Simulation summary

formula	theory	bulk modulus [GPa]
1T-TiSe₂	SCAN	29